Simulation summary

With ωB97M-V/SMD//B3LYP-D4, we obtain for the second transition state in the aqueous cleavage of the Si-O bond of Si(OSiH3)2(CH3)-OSiH3 (a cluster model of a low-k organosilicate) by water (helped by F⁻) (3 further explicit waters, etchant at 1 mol/L, associative path; at this point: 2 H transfers) a Si-O Wiberg bond order (bond to the leaving group) of 0.48, an intrinsic atomic orbital charge on the central Si of 1.76 e and an intrinsic atomic orbital charge on the leaving O of -1.02 e.
With harmonic transition-state theory on optB88-vdW//rev-vdW-DF2, we obtain for the breakup of surface-bound SiBr$_{3}$Cl into an adsorbed SiBr$_{2}$Cl fragment and one bromine adatom on the scandium/silicon-terminated (010) face of ScSi (c the shortest axis, b the longest) (remark: the same calculation in rev-vdW-DF2 missed its lab check on barriers; it probably has a faster way to split; the saddle is mainly another motion than the bond's breaking) a log10 of the forward rate constant in s⁻¹ (200 °C) of 12.2, a log10 of the forward rate constant in s⁻¹ (300 °C) of 12.2, a log10 of the forward rate constant in s⁻¹ (400 °C) of 12.2, a log10 of the backward rate constant in s⁻¹ (300 °C, per site at unit coverages) of 0.0 and a log10 of the reaction probability per collision from the gas (300 °C) of 0.0.
With harmonic transition-state theory on r2SCAN+rVV10//rev-vdW-DF2, we obtain for the decomposition of AlH(CH$_{3}$)$_{2}$* to AlH(CH$_{3}$)* + CH$_{3}$* on the (110) face of IrAl terminated by both aluminum and iridium and carrying 3.9 Al adatoms per square nanometer (lateral cell area: 1.02 nm²) (remark: the same calculation in rev-vdW-DF2 missed its lab check on clean surfaces' barriers; it may split as it lands; the saddle is mainly another motion than the bond's breaking) a log10 of the forward rate constant in s⁻¹ (200 °C) of 6.6, a log10 of the forward rate constant in s⁻¹ (300 °C) of 7.6 and a log10 of the forward rate constant in s⁻¹ (400 °C) of 8.3.
Calculations on the band of the Hf-O stretch of O bonded to Hf and Zr (mixed with the Zr-O stretch of O bonded to Hf and Zr; one mode per cell) at the reacting site after the step Zr-O-H* + HfCl4 → Zr-O-HfCl3* + HCl (earlier: ZrCl4 binds at O-H and loses Cl as HCl, then H2O replaces the grafted group's Cl with OH, releasing HCl (three times)) on α-cristobalite SiO2(101) with 4.9 single silanols per nm² (1.6 nm² cell) with rev-vdW-DF2 (remark: such values missed their lab check in r2SCAN+rVV10; the product may have lower forms; less sure, as it couples to atoms that were held) yield a harmonic wavenumber of 606 cm-1.
Calculations on a defect pair of nitrogen at the oxygen position and phosphorus at the silicon position in zircon-type ZrSiO$_{4}$ (charge +1, Cs symmetry, atom: the defect's P, with 3 O and 1 N as neighbours) with r2SCAN yield a single-atom (Einstein) wavenumber (stiffest axis, with all other atoms held) of 779 cm-1, a single-atom (Einstein) wavenumber (middle axis, with all other atoms held) of 693 cm-1 and a single-atom (Einstein) wavenumber (softest axis, with all other atoms held) of 660 cm-1.
Calculations on the SiH$_{3}$-SiH$_{3}$/HF$_{2}$⁻ etch reaction (silicon cluster model, Si-Si bond breaking, aqueous) (1 further explicit water, etchant at 1 mol/L, associative path) with LC-ωPBE-D3(BJ)/SMD//B3LYP-D4 (remark: this method missed its lab check; the change with temperature is unreliable; with so few waters the barrier may be far off) yield a log10 of the Eyring rate per bond in s⁻¹ (80 °C, 1 mol/L of etchant) of -4.7.
With HISS, we obtain for a Si vacancy near the interface of nitrided SiO2 on the polar faces of 4H-SiC (0.6 Å into the 4H-SiC from interface 1, the Si face, (0001), of 4H-SiC against nitrided SiO2, at a site bonded to 3 C + 1 N) (remark: one site in one model; shallow levels aren't counted; the defect moves or rebonds away from this site; a broken-symmetry spin state) a stable charge with the Fermi level at the VBM of 4H-SiC of 2 e and a stable charge with the Fermi level at the CBM of 4H-SiC of -3 e.
With HSE06, we obtain for an O vacancy with added H and F near the interface of monoclinic HfO2(001) on amorphous SiO2 (0.2 Å into the monoclinic HfO2 from interface 1) (remark: one site in one model; not checked against measurements) a binding energy (positive if bound) relative to a free H atom and a free F atom (charge +1 before and after) of 7.47 eV, a binding energy (positive if bound) relative to a free H atom and a free F atom (charge 0 before and after) of 8.52 eV, a binding energy (positive if bound) relative to a free H atom and a free F atom (charge -2 before and after) of 8.75 eV and a binding energy (positive if bound) relative to a free H atom and a free F atom (Fermi level at the CBM of monoclinic HfO2) of 8.75 eV.